Simulation summary

A sheet of γ-InSe (R3m) (3 layers) was studied in r2SCAN+rVV10, where its ionization energy equals 5.76 eV.
A (001)-oriented surface of clinopyroxene magnesium metagermanate (C2/c, monoclinic) (10.3 Å film) was studied in r²SCAN, where its ionization energy equals 6.97 eV.
A (11-20)-oriented surface of ordered In0.5Ga0.5N (P3m1, trigonal) (5.0 Å film) was studied in HSE06@PBE, where its ionization energy equals 6.12 eV.
A 2D sheet of BiSbSTe2 (R3m, rhombohedral) (1 layer) was studied in PBE+D3(BJ) (remark: doubtful), where its ionization energy equals 6.04 eV.
A thin film exposing the (110) face of BP (boron phosphide) (about 11 Å thick, with As for the outermost P) was studied in LDA, where its ionization energy equals 5.47 eV.
Within LDA, a sheet of Bi2Br3I3 (remark: doubtful) is found to have an ionization energy of 6.97 eV.
Within PBE, a (010)-oriented surface of marcasite-type ruthenium ditelluride (Pnnm, orthorhombic) (16.0 Å film) is found to have an ionization energy of 4.49 eV.
In the lab, CsCl (Pm-3m) shows an ionisation energy of 7.71 eV (photoelectric threshold). Within HSE06@PBE, a (110)-oriented surface of B2 cesium chloride (11.5 Å film) is found to have an ionization energy of 6.43 eV.
In the lab, AlN (P63mc) shows an ionisation energy of 9.5 eV (air-exposed epitaxial film, unchanged after sputter and anneal, synchrotron ARUPS). A (110)-oriented surface of zinc-blende aluminum nitride (4.7 Å film) was studied in WC, where its ionization energy equals 5.21 eV.
A sheet of InGaO2 (R3m) (4 layers) was studied in LDA (remark: doubtful), where its ionization energy equals 5.75 eV.
A (010)-oriented surface of alumotantite (aluminium tantalate) (11.3 Å film) was studied in PBEsol, where its ionization energy equals 7.12 eV.
Within PBEsol, a (010)-oriented surface of Ge2SiN4 (P21/m, monoclinic) (4.6 Å film) is found to have an ionization energy of 6.05 eV.